First-principles data

K2CaZrSe4 (space group P2/m) by optPBE-vdW -> volume 28.5 A^3/atom
Zn5HgSe3Te3 (space group #156) by SevenNet-l3i5 (machine-learned potential) -> volume 27.8 A^3/atom